Computed values

HSE06 ΔSCF on r2SCAN+rVV10 geometries run on bare (-111) surface of monoclinic HfO₂, C atom (bonded to 3 H and N; C-N 1.45 Å; one of 7 alike) of intact adsorbed Hf(NMe2)4, θ = 0.76 nm⁻² (remark: its lab check passed, but had no case like this) finished: EB(C 1s) (adsorbate-free surface E_vac = 0, calibrated to one experimental line) = 290.46 eV
r2SCAN+rVV10 run on hydrogenated amorphous carbon (a-C:H) with 36% H (modelled as C96H54), reaction C=C + HF → C(F)-CH of one molecule with one C=C bond, at one 1.37 Å bond picked for a low product, with the attacked C bonded to 1 H and 2 C, and the double bond's other C to 3 C at angles of 108° and 127° to the bond, in the product (remark: the glass is a bond-switching model) finished: distance from the attacked C to the double bond's other C = 1.62 Å, C–F distance (attacked atom to the molecule's F) = 1.43 Å, F(molecule)–H(transferred) distance = 3.16 Å, distance from the double bond's other C to the transferred H = 1.06 Å
rev-vdW-DF2 run on ring-C5 adsorbed on Ir(211), ring-C5: a ring of bare carbon atoms (remark: this method missed its lab check) finished: formation energy relative to CH₄(g) and H₂(g) = 8.99 eV
DFT (r2SCAN) run on amorphous oxide with a metal composition of In:Ga:Zn = 1:3:2, O atom (bonded to 1 In, 1 Ga and 1 Zn; 2.38 Å from the defect) at an O vacancy holding one H (charge -1; as H on metal; the missing O was bonded to 1 In, 1 Ga and 2 Zn; nearest metals Zn at 1.4 Å, Ga at 1.6 Å, Zn at 2.3 Å, In at 2.4 Å and Ga at 3.4 Å) (remark: such values missed their lab check; a learned potential made the glass; it may ionize in a larger cell; metals trap two of the electrons, and in HSE06 such forms are almost never as stable as charge +1) finished: C_Q (e²qQ/h) of ¹⁷O = 5.77 MHz, asymmetry ηQ of the quadrupole coupling tensor = 0.49
r2SCAN-D4//PBE0-D3(BJ) run on gas-phase reaction ZnH2 + HF → ZnHF + H2 (remark: not checked against measurements) finished: enthalpy of reaction at 298 K = -81.9 kJ/mol
PBE0-D3(BJ)//ωB97X-D3(BJ) run on gas-phase abstraction Ru(CH2CHCHCH2)(PhEt) + H → Ru(cyclo[C(CH2CH2)CHCHCHCHCH])(CH2CHCHCH2) + H2, PhEt: ethylbenzene (remark: the same calculation in ωB97M-V missed its lab check on transition metals' reaction enthalpies) finished: ΔH_rxn at 298 K = -7.2 kJ/mol
optB88-vdW//rev-vdW-DF2 run on formation of Mo(NH)Cl₂* and OH* from Mo(NH)(OH)Cl₂* on the Mo/N-terminated (001) facet of β-phase Mo₂N (remark: this method puts whole depositions too far uphill; the program warned about an electronic state) finished: reaction energy with each species adsorbed separately = 0.80 eV
r2SCAN+rVV10 run on HfO₂ in the tetragonal P42/nmc structure with Ca replacing 3.12% of the cations, charge-balanced by vacancies on 1.56% of the O sites, epitaxially strained to the (111) plane of the polar phase at -3% biaxial strain, in its own lowest-energy orientation, single Hf₃₁CaO₆₃ SQS (remark: the tetragonal cell is distorted, and is tetragonal only on average) finished: V per cation = 33.94 Å³, (σxx + σyy)/2 with z along the plane normal, tensile positive = 1.4 GPa
PBE0-D3(BJ)/SMD//B3LYP-D4 with 12 explicit outer waters run on the aqueous equilibrium [In(H2O)6]³⁺ + Cl⁻ ⇌ [InCl(H2O)5]²⁺ + H2O (remark: the same calculation in ωB97M-V/SMD missed its lab check; the method's mean absolute error on like measurements is 2.2 log units) finished: log10 of the complex formation constant at 25 °C = 1.1
B2GP-PLYP-D3(BJ)//ωB97X-D3(BJ) run on neutral loss of NCO on electron ionization of gaseous WCl₅(NCO) (products: WCl₅⁺ + NCO + 2 e⁻) (remark: not checked against measurements) finished: thermodynamic threshold energy at 0 K = 11.39 eV
r2SCAN+rVV10//rev-vdW-DF2 run on F ligand loss on Al/Ni-terminated NiAl(110) (Al(CH₃CH(CH₂)CH₃)F₂* → Al(CH₃CH(CH₂)CH₃)F* + F*) (remark: the same calculation in rev-vdW-DF2 missed its lab check; no saddle was found on the path; the top lies below the separated reactants or products) finished: energy barrier of the proposed pathway from the adsorbed reactant = 0.73 eV, top of the proposed energy profile, with the gas-phase reactant as the zero of energy = -1.47 eV
hybrid DFT (HSE06) run on alpha-Al2O3 (R-3c), F on O's site next to F on O's site, in its lowest form at each charge (remark: not checked against measurements) finished: E(0/-2) - E_VBM = 7.74 eV, pressure derivative of the (0/-2) level position above the valence-band maximum = 14 meV/GPa, shift per unit pressure of the (0/-2) trap depth measured from the conduction band edge, EC − ET = 38 meV/GPa
ωB97M-V//ωB97X-D3(BJ) run on gaseous HfEtCl3, name: trichloro(ethyl)hafnium finished: C 2p AO contribution to the ionized MO (vertical ionization) = 62 %, Hf 5d AO contribution to the ionized MO (vertical ionization) = 14 %, H 1s AO contribution to the ionized MO (vertical ionization) = 12 %, r.m.s. radius of the orbital that loses an electron on vertical ionisation = 1.6 Å
ωB97X-D3(BJ) run on gas-phase reaction Hf(CH3O)3Cp + SiH3OH → Hf(OSiH3)(CH3O)3 + CpH, second reactant: a molecular model of a lone silanol, in its smallest model; surface modeled: silica finished: ΔSr(T = 298 K, P = 1 bar) = 25.7 J/(mol K), zero-point energy correction to the reaction enthalpy = -2.0 kJ/mol
DFT (r2SCAN) run on GaP, gallium–phosphorus divacancy (VGa–VP), global-minimum configuration found for each charge state (remark: not checked against measurements) finished: E(+1/0) - E_VBM = 0.18 eV, pressure derivative of the (+1/0) level position above the valence-band maximum = -18 meV/GPa, shift per unit pressure of the (+1/0) trap depth measured from the conduction band edge, EC − ET = -1 meV/GPa
transition-state theory on r2SCAN+rVV10 run on amorphous SiO₂ network averaging 1/6 OH group per Si atom (model stoichiometry Si₃₆O₇₅H₆), one N2 molecule, bottleneck site of one supercell, within a ring formed by 7 Si and 7 O atoms, centred 2.06 Å from the closest atom of the undistorted network, shortest contact N···H = 2.26 Å (remark: not checked against measurements; the glass is a bond-switching model; uncertain by an order of magnitude or more; a real film may be far more permeable) finished: decimal logarithm of the permeability P (mol m⁻¹ s⁻¹ Pa⁻¹) of that simulation cell in the dilute-gas limit at 25 °C = -40.5, decimal logarithm of the permeability P (mol m⁻¹ s⁻¹ Pa⁻¹) of that simulation cell in the dilute-gas limit at 200 °C = -31.3, decimal logarithm of the permeability P (mol m⁻¹ s⁻¹ Pa⁻¹) of that simulation cell in the dilute-gas limit at 400 °C = -26.5